monoclinic HfO₂, complex formed by a La atom occupying a Hf lattice site and an In atom occupying a Hf lattice site (La_Hf–In_Hf), charge -1, spin 1/2, about C1 symmetry, nucleus: Hf with 7 O at 2.01 to 2.34 Å, 2.17 Å from the atom with the most spin
functional: DD-PBE0 on HSE06 geometries
remark: this charge is never the stable one; the isotropic part lacks core polarization
¹⁷⁷Hf Fermi contact hyperfine interaction: -24.5 MHz
¹⁷⁷Hf dipolar HFC A_dip (A∥ = A_iso + 2A_dip): -0.80 MHz